PBE+D3 gives rhombohedral InGaAl2O6 in R3, #146 a formation energy per atom of -2.34 eV/atom.